| compound | space group | system | method | remark | result |
|---|---|---|---|---|---|
| 12H-CdI2 | P-3m1 | two-dimensional crystal, 2 layers | HSE06+D3 | - | cleavage energy Ecl 0.14 J/m² |
| CaMg5La2 | C2/m | neutral V_La center, 32-atom cell, from the pure elements | DFT-PBEsol | - | formation enthalpy 1.77 eV |
| Sc5P4O | I4 | - | DFT (LDA) | doubtful: it includes the strain energy of another functional's geometry | E_form -1.86 eV per atom |
| Sr2CaAu2 | P4/mbm | (101) surface, 11.8 Å film | DFT-PBEsol | - | mean nearest-neighbour (NN) spacing 3.026 Å; height difference between the highest and lowest nuclei in the film 10.87 Å; shortest interatomic distance 2.847 Å |